DFT results

Sc2ZnSi2 (space group C2/m) by r²SCAN → ε″ (interband, 3 eV) 15, ε″ (interband, 5 eV) 11
La2RhPt (space group P21/m) by r²SCAN → ε″ (interband, 0.5 eV) 17, ε″ (interband, 0.75 eV) 17, ε″ (interband, 1 eV) 17, ε″ (interband, 1.25 eV) 21, ε″ (interband, 1.5 eV) 21, ε″ (interband, 2 eV) 24
full-Heusler Fe2TaGa by r²SCAN → ε″ (interband, 3 eV) 22, ε″ (interband, 5 eV) 11
Ta2NbRh (space group Fm-3m) by r²SCAN → ε″ (interband, 0.5 eV) 48, ε″ (interband, 0.75 eV) 51, ε″ (interband, 1 eV) 70, ε″ (interband, 1.25 eV) 77, ε″ (interband, 1.5 eV) 39, ε″ (interband, 2 eV) 59
Sr3Ag4Au2 (space group C2/m) by r²SCAN → ε″ (interband, 0.5 eV) 52, ε″ (interband, 0.75 eV) 16, ε″ (interband, 1 eV) 7.9, ε″ (interband, 1.25 eV) 10, ε″ (interband, 1.5 eV) 16, ε″ (interband, 2 eV) 12
PdPt2In4 (space group R-3m) by r²SCAN → ε″ (interband, 3 eV) 13, ε″ (interband, 5 eV) 4.9
LaAlSn (space group I41md) by r²SCAN → ε″ (interband, 3 eV) 17, ε″ (interband, 5 eV) 9.8
ScNi4Al8 (space group I4/mmm) by r²SCAN → ε″ (interband, 3 eV) 17, ε″ (interband, 5 eV) 12
BaInGe (space group P3m1) by r²SCAN → ε″ (interband, 3 eV) 13, ε″ (interband, 5 eV) 7.6
Y2RhPd (space group P4/mmm) by r²SCAN → ε″ (interband, 3 eV) 7.8, ε″ (interband, 5 eV) 9.0
LaAu2Zn3 (space group P6/mmm) by r²SCAN → ε″ (interband, 3 eV) 6.7, ε″ (interband, 5 eV) 7.7
ScZr2N3 (space group P-3m1) by r²SCAN → ε″ (interband, 3 eV) 1.5, ε″ (interband, 5 eV) 5.9
TbNi2Ge2 (space group I4/mmm) by r²SCAN → ε″ (interband, 3 eV) 9.5, ε″ (interband, 5 eV) 9.9
Sr2MgPt2Sn3 (space group Cm) by r²SCAN → ε″ (interband, 0.5 eV) 47, ε″ (interband, 0.75 eV) 43, ε″ (interband, 1 eV) 30, ε″ (interband, 1.25 eV) 19, ε″ (interband, 1.5 eV) 19, ε″ (interband, 2 eV) 15
LaRuCuGa2 (space group P4/nmm) by r²SCAN → ε″ (interband, 3 eV) 11, ε″ (interband, 5 eV) 6.9
SrPtAsO6 (space group P312) by r²SCAN → ε″ (interband, 3 eV) 1.0, ε″ (interband, 5 eV) 5.2
SrCa2Zn2Si2 (space group R-3m) by r2SCAN+rVV10 → ε″ (interband, 0.5 eV) 33, ε″ (interband, 0.75 eV) 25, ε″ (interband, 1 eV) 10, ε″ (interband, 1.25 eV) 12, ε″ (interband, 1.5 eV) 16, ε″ (interband, 2 eV) 13
Ca2Bi (space group P4/nmm) by r2SCAN+rVV10 → ε″ (interband, 3 eV) 20, ε″ (interband, 5 eV) 5.5
Sc2Pd3Au2 (space group C2/m) by r²SCAN → ε″ (interband, 0.5 eV) 52, ε″ (interband, 0.75 eV) 32, ε″ (interband, 1 eV) 30, ε″ (interband, 1.25 eV) 23, ε″ (interband, 1.5 eV) 19, ε″ (interband, 2 eV) 16
ScW4Mo5 (space group P4/mmm) by r²SCAN → ε″ (interband, 3 eV) 21, ε″ (interband, 5 eV) 19
Ca3RhC4 (space group C2/m) by r²SCAN → ε″ (interband, 0.5 eV) 6.5, ε″ (interband, 0.75 eV) 3.9, ε″ (interband, 1 eV) 4.0, ε″ (interband, 1.25 eV) 4.4, ε″ (interband, 1.5 eV) 6.0, ε″ (interband, 2 eV) 6.6
SrPt3Ge (space group I4mm) by r²SCAN → ε″ (interband, 0.5 eV) 22, ε″ (interband, 0.75 eV) 35, ε″ (interband, 1 eV) 44, ε″ (interband, 1.25 eV) 47, ε″ (interband, 1.5 eV) 34, ε″ (interband, 2 eV) 22
TiCuAu (space group I4mm) by r²SCAN → ε″ (interband, 3 eV) 12, ε″ (interband, 5 eV) 8.9
YIrAs (space group P-62m) by r²SCAN → ε″ (interband, 0.5 eV) 30, ε″ (interband, 0.75 eV) 36, ε″ (interband, 1 eV) 27, ε″ (interband, 1.25 eV) 16, ε″ (interband, 1.5 eV) 19, ε″ (interband, 2 eV) 16
Ag2Zn3Al2 (space group C2/m) by r²SCAN → ε″ (interband, 0.5 eV) 81, ε″ (interband, 0.75 eV) 53, ε″ (interband, 1 eV) 50, ε″ (interband, 1.25 eV) 49, ε″ (interband, 1.5 eV) 40, ε″ (interband, 2 eV) 28
BaAgIn2 (space group Cmcm) by r²SCAN → ε″ (interband, 0.5 eV) 42, ε″ (interband, 0.75 eV) 30, ε″ (interband, 1 eV) 24, ε″ (interband, 1.25 eV) 19, ε″ (interband, 1.5 eV) 20, ε″ (interband, 2 eV) 18
TbRh3B2 (space group P6/mmm) by r²SCAN → ε″ (interband, 3 eV) 13, ε″ (interband, 5 eV) 8.2
MnPd3 (space group Fm-3m) by r²SCAN → ε″ (interband, 3 eV) 15, ε″ (interband, 5 eV) 5.6
Ba2MgGa3Ge4 (space group P-4m2) by r²SCAN → ε″ (interband, 3 eV) 21, ε″ (interband, 5 eV) 6.6
ScMn2Ge2 (space group I4/mmm) by r²SCAN → ε″ (interband, 3 eV) 13, ε″ (interband, 5 eV) 10
Ca4SnBi2 (space group C2/m) by r2SCAN+rVV10 → ε″ (interband, 0.5 eV) 92, ε″ (interband, 0.75 eV) 35, ε″ (interband, 1 eV) 10, ε″ (interband, 1.25 eV) 5.2, ε″ (interband, 1.5 eV) 4.5, ε″ (interband, 2 eV) 8.8
BaPdInGa (space group R3m) by r²SCAN → ε″ (interband, 0.5 eV) 45, ε″ (interband, 0.75 eV) 25, ε″ (interband, 1 eV) 21, ε″ (interband, 1.25 eV) 25, ε″ (interband, 1.5 eV) 15, ε″ (interband, 2 eV) 8.4